{"compound": "ScIr2AuB2", "space_group": "Cmmm", "method": "optB86b-vdW", "computed energy gap [eV]": 0.0}
{"compound": "In2Al2N3Sb", "space_group": "Pm", "system": "+3% biaxial strain in the (100) plane", "method": "HSE06 hybrid DFT", "volume [Å3/atom]": 17}
{"compound": "Ti4WCu3", "space_group": "P4/mmm", "method": "r2SCAN meta-GGA", "polycrystalline transverse sound velocity [km/s]": 2.621, "θD from elastic constants [K]": 356.5}
{"compound": "AgCoIn2Bi2", "space_group": "F222", "method": "PET-OMat-S (machine-learned potential)", "formation enthalpy [eV per atom]": 0.1}
{"compound": "Cu2HgSiSeTe3", "space_group": "Cm", "system": "-1.2% uniaxial strain along [100]", "method": "DFT (PBEsol)", "remark": "without LO-TO splitting", "ω_max(Γ) [cm⁻¹]": 367}
{"compound": "BaIr2Ru", "space_group": "R3m", "method": "HISS", "computed energy gap [eV]": 0.0}
{"compound": "tetragonal Ge2S8SiSn", "space_group": "No. 81", "method": "HSE06 hybrid DFT", "conduction-band effective mass [m₀]": 0.75}
{"compound": "Be2CdHgS4", "space_group": "I-4", "method": "HSE06 hybrid DFT", "computed energy gap [eV]": 2.9}